Calculated properties

[PET-MAD-S 1.6 (machine-learned potential)] sodium bismuth sulfide (NaBiS2) (I4_1/amd), ε_biax = +1% in the (001) plane: atomic volume = 24 Å^3/atom